Q: What does HSE03 give for HfMnC (space group P-62m)?
A: The calculated VBM–CBM gap is 0.00 eV.

Q: What does PBEsol give for SrCaPb2Te4 (space group Imma)?
A: The average volume per atom is 33.9 Å³ per atom.

Q: What does r2SCAN give for aluminum orthoniobate (AlNbO4) (space group P21212)?
A: The harmonic average of the effective mass of holes over crystal directions is 1.562 m₀.

Q: What does r2SCAN give for MgCdHgS3 (space group C2221)?
A: The a-axis lattice constant is 5.829 Å, the lattice constant b is 17.38 Å, the unit-cell edge length c is 5.837 Å, the D_calc is 4.868 g/cc and the mean nearest-neighbor separation is 2.481 Å.

Task: estimate the PBEsol result for GaBiS4 (space group Cmmm).
Answer: average volume per atom 22.7 Å³ per atom

Task: estimate the PET-OMAD-S (machine-learned potential) result for BaLa2MgS5 (space group I4/mcm) (+2% uniaxial strain along [110], other dimensions held).
Answer: E_strain 2.108 meV atom⁻¹ and uniaxial stress (tension positive) 1.432 GPa

Task: estimate the HSE06 result for Pb2Cd6Se7S (space group Cm).
Answer: calculated VBM–CBM gap 0.66 eV

Q: What does PBEsol+DMFT give for VTi3S4Te4 (space group P3m1) (with the lattice vectors of VSn3S4Te4)?
A: The maximum dynamically screened moment of a d shell in the paramagnetic state is 1.681 μ_B, the max. instantaneous d moment is 2.454 μ_B and the quasiparticle mass enhancement is 2.436.

Task: estimate the GW (G0W0@r2SCAN) result for Hg2Be3Se3Te2 (space group Cm) (+2% uniaxial strain along [010], other dimensions held).
Answer: calculated VBM–CBM gap 1.54 eV

Task: estimate the LDA result for CsPdC2N2Br (space group I4/mmm) (at 8 GPa).
Answer: average volume per atom 19.4 Å³ per atom

Task: estimate the r2SCAN result for Ba2Bi2S7 (space group Imma).
Answer: enthalpy of formation -0.86 eV atom⁻¹

Task: estimate the r2SCAN result for InGaSb2 (space group Cmmm) (remark: doubtful: it relaxed to a cell whose proportions differ from the given one's by over 8%).
Answer: D(E) averaged from about 0.2 eV below to about 0.2 eV above E_F 0.477 states/eV per atom

Task: estimate the BEEF-vdW result for Cs2CuMnI5Cl (space group Fmm2) (parallel spins).
Answer: magnetic moment per atom 0.40 Bohr magnetons per atom

Task: estimate the SevenNet-l3i5 (machine-learned potential) result for ZnRhCl6 (space group R-3).
Answer: bulk modulus B_0 32 GPa

Q: What does GFN1-xTB (tight binding) give for Ge9Si (space group I-4)?
A: The average volume per atom is 24.1 Å³ per atom.

Task: estimate the r2SCAN result for In2Al4P5Sb (space group P3m1) ((10-10) biaxial strain, ε_∥ = +1.5%, ε_⊥ = 0).
Answer: calculated VBM–CBM gap 0.58 eV

Task: estimate the PBEsol result for Ti8C2N3 (space group C2/m) (+1.5% biaxial strain in the (001) plane).
Answer: D(E) averaged from about 0.4 eV below to about 0.4 eV above E_F 0.514 states/eV per atom, E_strain 6.386 meV atom⁻¹ and average in-plane stress (σ_xx + σ_yy)/2 (tensile > 0) 5.761 GPa

Task: estimate the MACE-MPA-0 (machine-learned potential) result for ScAg3As2O8 (space group C2/m).
Answer: minimum optical phonon frequency ω_min at the Γ point (imaginary modes negative) -42.49 cm-1

Q: What does vdW-DF-C09 give for Ga3BPAs2Sb (space group P1)?
A: The harmonic average of the effective mass of holes over crystal directions is 0.134 m₀.

Task: estimate the PBEsol result for V2PdCuS4 (space group P312).
Answer: enthalpy of formation -0.78 eV atom⁻¹

Task: estimate the HSE06 result for SnGe3Pb6 (space group R3m).
Answer: calculated VBM–CBM gap 0.00 eV

Task: estimate the MEAM (force field) result for Fe4CoNi3 (space group P4mm).
Answer: minimum optical phonon frequency ω_min at the Γ point (imaginary modes negative) 65.41 cm-1

Q: What does SevenNet-0 (machine-learned potential) give for CePdSi (space group P63/mmc)?
A: The C44 is 24.19 GPa, the ν_VRH is 0.391, the polycrystalline longitudinal elastic wave velocity v_l is 4.247 km s⁻¹, the transverse sound velocity v_t of the polycrystalline aggregate is 1.794 km s⁻¹ and the Θ_D (elastic) is 220.2 K.

Task: estimate the GAM result for PtSn2Ta2S10 (space group P-3m1).
Answer: D(E) averaged from about 0.4 eV below to about 0.4 eV above E_F 0.251 states/eV per atom

Task: estimate the r2SCAN result for Mg4ZnS5 (space group R3m).
Answer: electron band mass 0.27 m₀

Q: What does PET-OMat-S (machine-learned potential) give for CoNi2InSb (space group P3m1)?
A: The average volume per atom is 15.7 Å³ per atom.

Task: estimate the EAM (force field) result for TiMo4Al (space group C2/m) (remark: without LO-TO splitting).
Answer: top zone-centre optical mode 302 cm-1

Q: What does PBE+U give for Co3ZnMn8O16 (space group P-4m2)?
A: The average volume per atom is 11.1 Å³ per atom.

Task: estimate the PBEsol result for Pb3SeTe2 (space group P-3m1).
Answer: Θ_D (elastic) 191.6 K

Q: What does PET-MAD-S 1.6 (machine-learned potential) give for Pd4Ag5 (space group C2/m) (-1.5% equibiaxial strain in (001))?
A: The average volume per atom is 16.0 Å³ per atom.

Q: What does PBEsol give for Ag2AlGaO4 (space group R-3m)?
A: The Voigt–Reuss–Hill shear modulus is 56.02 GPa, the VRH Young's modulus is 150.8 GPa, the C11 is 270.7 GPa, the C12 is 88.90 GPa and the C13 is 80.04 GPa.

Q: What does SevenNet-l3i5 (machine-learned potential) give for Nb5Se4 (space group I4/m)?
A: The enthalpy of formation is -0.68 eV atom⁻¹.